Computed values

compound, space group, case, theory, remark, electron effective mass [m_0]
MgPb2SSe2, "P3m1, no. 156", -, HSE06, -, 0.26
Al4PAsSb2, "P3m1, no. 156", -, LDA, doubtful: the gap is so narrow that the bands may be inverted, 0.20
KSnFBr2, "P21/m, no. 11", "two-dimensional structure, 1-layer-thick film", LDA, -, 0.44
NaLiMn3Te4, "Cm, no. 8", -, SCAN, doubtful, 2.70
MnZnF4, P21/c, -, PBEsol, not the ground state, 0.47
LaAgSeTe, "R-3m, no. 166", -, HISS, -, 0.69
YSc3Rh4Te4, "P-43m, no. 215", -, SCAN, -, 0.14
In6PAs5, Cm, -, r2SCAN, doubtful: the gap is so narrow that the bands may be inverted, 0.02
calcite-type InBO3, -, -, LDA, -, 0.45
Ba3PbCa4Te8, "I4/mmm, no. 139", -, WC, -, 0.39
Bi2InSbSTe5, Pm, -, r2SCAN+rVV10, doubtful, 0.28
LaPSe, "Pnma, no. 62", -, PBEsol, -, 0.34
SrO4Cl2, "Ccce, no. 68", "two-dimensional structure, 1-layer-thick film", PBEsol+D3, -, 0.88
Zn4SSe2Te, R3m, -, r2SCAN, -, 0.14
W3Se5Te, "Cm, no. 8", -, rev-vdW-DF2, doubtful, 0.50
KSeO4, "P-1, no. 2", -, HSE06, -, 1.09
ScAgSnS4, Imma, -, SOGGA11, -, 0.24
CuAuB2S4, P1, -, LDA, doubtful, 0.75
Cd2ZnS2Te, "Cm, no. 8", -, BEEF-vdW, -, 0.10
Ca2VO4, "Pbam, no. 55", -, r2SCAN, doubtful, 4.51
TeSe2, "C2/m, no. 12", "two-dimensional structure, 2-layer slab", r2SCAN+D3(BJ), -, 0.27
Bi3ScO6, R-3, -, OFR2, -, 1.28
CsRb2TcO4, I-42m, -, PBEsol, -, 1.13
CsRb3Br4F4, Amm2, -, r2SCAN, -, 1.36